First-principles data

crystal & symmetry & system & functional & result \\
\hline
AlCu & P-6m2, hexagonal & - & PBEsol & electronic density of states near the Fermi level (within about 0.2 eV) 0.245 states/eV per atom; ⟨v$_F$⟩ 8.220 10⁵ m/s \\
Ni2InSb & P21 & - & AM05 & electronic density of states near the Fermi level (within about 0.2 eV) 0.464 states/eV per atom \\
NbVC & P3m1, trigonal & +4.5% equibiaxial strain in (11-20) & r2SCAN & electronic density of states near the Fermi level (within about 0.2 eV) 0.387 states/eV per atom \\
beta-MoB & Cmcm, orthorhombic & - & vdW-DF-C09 & electronic density of states near the Fermi level (within about 0.2 eV) 0.439 states/eV per atom; ⟨v$_F$⟩ 5.821 10⁵ m/s \\
Ru$_3$NiGeSi$_3$ & Pm, monoclinic & - & revTPSS & electronic density of states near the Fermi level (within about 0.2 eV) 0.403 states/eV per atom \\
Ba$_3$Ca & P6$_3$/mmc, hexagonal & - & PBE & electronic density of states near the Fermi level (within about 0.2 eV) 1.759 states/eV per atom \\
TaWMoN$_3$ & P3m1, trigonal & -1% equibiaxial strain in (0001) & PBE & electronic density of states near the Fermi level (within about 0.2 eV) 0.497 states/eV per atom; strain energy E$_s$ 4.208 meV/atom; average in-plane stress (tensile positive) -6.484 GPa \\
Ti$_3$CoPd$_2$Ge$_3$ & Amm2, orthorhombic & - & PBE & electronic density of states near the Fermi level (within about 0.2 eV) 0.777 states/eV per atom \\